First-principles data

monoclinic PtY₆Te₅ in C2/m by r2SCAN+rVV10 → bulk modulus 53 GPa